{"formula": "BaLi2O2", "sg": "No. 62", "xc": "DFT (r2SCAN)", "shear modulus [GPa]": 32, "Young's modulus [GPa]": 85}
{"formula": "F5GaZn", "sg": "No. 15", "xc": "DFT (r2SCAN)", "volume [Å³ per atom]": 11.9}
{"formula": "Cs6PtTe", "sg": "No. 38", "xc": "rev-vdW-DF2", "formation energy [eV per atom]": -0.38}
{"formula": "BiInO3", "sg": "Pnma", "xc": "hybrid DFT (HSE06)", "calculated band gap [eV]": 3.69}